First-principles data

compound & space group & system & method & remark & result \\
\hline
In3Ga3As5Sb & Pm & - & PET-OMat-S (machine-learned potential) & - & formation energy from the elements -0.2 eV atom⁻¹ \\
Hf3S5Te & Cm & sheet, 1 layer & r2SCAN+rVV10 & - & CBM depth below vacuum 5.0 eV \\
AgAlS$_2$ & P3m1 & $\mathrm{Cd_{Al}}$ center, 1/9 substitution & PBE & doubtful: it includes the strain energy of another functional's geometry & substitution energy E$_{sub}$ 2.6 eV \\
CrZnTe2 & R-3m & (11-20) surface, 5.9 Å film & PBEsol & not the ground state & net spin moment 1.0 μB/atom \\
Ge5Si & P3m1 & (11-20) surface, 8.1 Å film, hydrogen-capped & HSE06 & - & CBM depth below vacuum 3.2 eV \\
InAlAsP & Cm & - & PBEsol+D3(BJ) & - & electron band mass 0.10 m0 \\
Ge$_3$Si$_3$N$_8$ & C2 & $\mathrm{Al_{Ge}}$ center (site 1 of 2), 1/6 substitution & PBE+D3(BJ) & doubtful: it includes the strain energy of another functional's geometry & substitution energy E$_{sub}$ -1.4 eV \\
MgPb & Pmma & (001) surface, 21.4 Å film & LDA & - & electronic DOS in a window of about ±0.2 eV centered on the Fermi energy 0.410 states/eV per atom \\